Calculated properties

compound; space group; method; result
Ba1 O6 Se2; R3; r2SCAN+D3(BJ); maximum phonon frequency at Γ (simulation cell) 899.8 1/cm
SiO2; C2; PBEsol; maximum phonon frequency at Γ (simulation cell) 1193 1/cm
Mg3 O8 Si2 Zn1; Cm; rigid-ion Morse (force field); maximum phonon frequency at Γ (simulation cell) 880.8 1/cm
Mg2MoWSe8; C2; rVV10; maximum phonon frequency at Γ (simulation cell) 310.3 1/cm
LiAg2NbSeS3; Cm; PBE0; "maximum phonon frequency at Γ (simulation cell) 442.1 1/cm; enthalpy of mixing ΔH_mix from the P-42m end members LiAg2NbSe4 and LiAg2NbS4 -1.593 meV per atom"
As1 Bi1 Ir1 Li1 O6; R3; r2SCAN; maximum phonon frequency at Γ (simulation cell) 662.9 1/cm
Au2HgSiSe4; I-42m; PET-OMat-S (machine-learned potential); maximum phonon frequency at Γ (simulation cell) 361.0 1/cm
Cd2ZnSeSTe; Imm2; Stillinger-Weber (force field); "maximum phonon frequency at Γ (simulation cell) 407.2 1/cm; enthalpy of mixing ΔH_mix from the I-4m2 end members Cd2ZnS2Te and Cd2ZnSe2Te 4.712 meV per atom"